crystal & space group & system & theory & remark & result \\
\hline
Zr2GaN & R-3m & - & r2SCAN+D3(BJ) & - & volume per atom 15.8 A^3/atom \\
Al5 Fe3 & P4/mmm & (110) face, film 8.3 angstroms in thickness & r2SCAN & doubtful & electronic DOS in a window of about ±0.2 eV centered on the Fermi energy 0.289 states/eV per atom; spin polarization near the Fermi level -31.49 %; largest local spin magnetic moment μ_spin 2.548 Bohr magnetons \\
LaLuO3 & Pnma & - & PBEsol & - & a 5.983 angstrom; lattice parameter b 8.335 angstrom; c-axis lattice parameter 5.787 angstrom; D_calc 8.329 g/cm^3; mean nearest-neighbour distance 2.230 angstrom; average distance from La to its 8 nearest neighbors 2.640 angstrom \\
MgScCo4B4 & P4/mmm & neutral Co-on-B antisite (site 1 of 2), 40-atom cell, from the pure elements & r2SCAN & - & energy of formation 2.22 eV \\
Ga2 Rh2 Sr1 & Cmme & - & HSE06 & - & electronic DOS in a window of about ±0.4 eV centered on the Fermi energy 0.320 states/eV per atom \\
ScNi4Ga & F-43m & Mn substituting for Ni, 1 in 16 & r2SCAN & - & electronic DOS in a window of about ±0.4 eV centered on the Fermi energy 0.693 states/eV per atom; spin polarization near the Fermi level 0.18 %; net μ_spin per cell 4.062 Bohr magnetons; largest local spin magnetic moment μ_spin 3.299 Bohr magnetons \\
ordered Rb0.5Li0.5Br & P4/nmm & Se substituting for Br (Se_Br) (6-fold site), on 1 of 16 sublattice sites & r2SCAN & - & a 5.071 angstrom; c-axis lattice parameter 9.665 angstrom; relative change in volume per atom 0.377 % \\
Co1 Ga5 Rh4 & P4/mmm & - & PBEsol & - & bulk modulus 208 GPa \\
rock salt SnSe & Fm-3m & Cr substituting for Sn (Cr_Sn), on 1 of 16 sublattice sites & SevenNet-0 (machine-learned potential) & - & energy of substitution 0.52 eV \\
Ag1 Fe2 Pd6 & C2/m & (001) face, film 7.6 angstroms in thickness & LDA & - & vacuum work function 4.46 eV \\
Al7 Cu1 Ni1 Pt3 & Amm2 & neutral vacancy on the Al sublattice (V_Al) (site 4 of 5), 24 atoms per supercell, pure elements as reference & optB88-vdW & doubtful: it includes the strain energy of another functional's geometry & energy of formation 2.25 eV \\
Y4PdNi & C2/c & (001) surface, 10.2 Å film & PBEsol & - & vacuum work function 3.07 eV \\
Au5 In2 Sb2 & P-3m1 & (11-20) face, film 8.2 angstroms in thickness & r2SCAN & - & vacuum work function 4.32 eV \\
Br4 Cl2 Ru1 Tl2 & C2/m & (110) face, film 17.0 angstroms in thickness & PBEsol & - & net spin moment 0.22 μB per atom \\
ordered Zr0.25Ti0.75CoGe & Pm & - & r2SCAN & - & heat of formation -0.60 eV per atom \\
Se8 Si1 V4 & F-43m & - & PET-OMat-S (machine-learned potential) & - & volume per atom 20.1 A^3/atom \\
ordered Si0.5Ge0.25Sn0.25 & P3m1 & neutral vacancy on the Sn sublattice (V_Sn) (next to 4 Si), 36 atoms per supercell, pure elements as reference & LDA & doubtful: it includes the strain energy of another functional's geometry & energy of formation 2.51 eV \\
D022 VAl3 & - & Au substituting for vanadium (Au_V), 11.1% Au doping & r2SCAN & - & a 3.790 angstrom; c-axis lattice parameter 8.159 angstrom; avg. dopant–NN distance (12 neighbors) 2.794 angstrom; relative change in volume per atom 1.452 % \\
Nb1 S2 & Cm & - & vdW-DF2 & - & volume per atom 21.7 A^3/atom \\
Sc6IrSb2 & P31m & neutral Sc vacancy (12-fold site), 27-atom cell, from the pure elements & MACE-MPA-0 (machine-learned potential) & - & energy of formation 1.82 eV \\
Cu3 Ga1 La2 & Fmmm & neutral La-on-Cu antisite defect (La_Cu) (site 1 of 2), 36-site supercell & r2SCAN & - & electronic DOS in a window of about ±0.4 eV centered on the Fermi energy 0.756 states/eV per atom \\
AgAuInAlTe4 & C2 & - & r2SCAN & - & volume per atom 32.0 A^3/atom \\
Zr3RhGa5 & P-62m & - & r2SCAN & - & volume per atom 17.2 A^3/atom \\
C1 Sb1 Ti2 & R-3m & (11-20) face, film 9.6 angstroms in thickness & SCAN+rVV10 & doubtful: it includes the strain energy of another functional's geometry & E_surf 1.96 J/m^2 \\